Computed values

Task: estimate the PET-OMat-S (machine-learned potential) result for Pb4CaS5 (I4/m, #87).
Answer: bulk modulus 53 GPa

Task: estimate the r2SCAN result for MgHg3S2Se2 (Cmm2, #35).
Answer: bulk modulus 54 GPa

Q: What does PET-OMat-S (machine-learned potential) give for Co7Ge (Fm-3m)?
A: The bulk modulus is 140 GPa.

Q: What does PET-MAD-S 1.6 (machine-learned potential) give for HgCu2GeSe2Te2 (Amm2, #38)?
A: The bulk modulus is 54 GPa.

Task: estimate the r2SCAN result for Cr4AlGa (P4/nmm) (remark: doubtful: the cells may be in different spin or electronic states, so their differences needn't come from the stated change).
Answer: bulk modulus 205 GPa

Task: estimate the MACE-MPA-0 (machine-learned potential) result for NbW3Si8 (Cmmm, #65).
Answer: bulk modulus 274 GPa

Task: estimate the r2SCAN result for Al4Ni3Ag (P4/mmm, #123).
Answer: bulk modulus 158 GPa

Task: estimate the SevenNet-l3i5 (machine-learned potential) result for Cr2Sc2CSi2 (C2/m, #12) (remark: doubtful: it relaxed to a cell whose proportions differ from the given one's by over 8%).
Answer: bulk modulus 164 GPa

Q: What does PBEsol give for ZnNiCo2Zr4 (R-3m, #166)?
A: The bulk modulus is 147 GPa.

Q: What does PET-OMat-S (machine-learned potential) give for cadmium sulfide (CdS) (R3m, #160)?
A: The bulk modulus is 53 GPa.
As measured, CdS (hexagonal, P63mc) has a bulk modulus of 61.4 GPa (single crystal, 293 K, Reuss value from single-crystal elastic constants).

Q: What does PET-OMat-S (machine-learned potential) give for Fe2Hf3Si4 (C2/m)?
A: The bulk modulus is 166 GPa.

Task: estimate the r2SCAN result for ZnAu5Ag4 (P2/m, #10).
Answer: bulk modulus 125 GPa

Q: What does MACE-MPA-0 (machine-learned potential) give for BeMgSi2As4 (I-4, #82)?
A: The bulk modulus is 71 GPa.

Q: What does EAM (force field) give for A15 AuTa3?
A: The bulk modulus is 178 GPa.

Q: What does HSE06 give for InAuS2 (P42/m, #84)?
A: The bulk modulus is 7 GPa.

Task: estimate the SevenNet-0 (machine-learned potential) result for TiMgN2 (R-3m, #166).
Answer: bulk modulus 178 GPa

Q: What does r2SCAN give for L12 SnPd3?
A: The bulk modulus is 168 GPa.

Q: What does WC give for ZnCo2W (P4/mmm, #123)?
A: The bulk modulus is 239 GPa.

Task: estimate the PBEsol result for Al5InAs4Sb2 (P3m1, #156).
Answer: bulk modulus 60 GPa

Q: What does PET-OMat-S (machine-learned potential) give for RuCrTa2 (P4/mmm, #123)?
A: The bulk modulus is 237 GPa.

Q: What does MACE-MPA-0 (machine-learned potential) give for HfMo7 (P4/mmm)?
A: The bulk modulus is 290 GPa.

Q: What does MACE-MPA-0 (machine-learned potential) give for CsMoSO6 (P312)?
A: The bulk modulus is 44 GPa.

Q: What does r2SCAN give for CoPt7 (I4/mmm, #139) (remark: not the ground state)?
A: The bulk modulus is 258 GPa.

Q: What does r2SCAN give for Ba4SrCdN2Bi2 (Cmmm, #65)?
A: The bulk modulus is 43 GPa.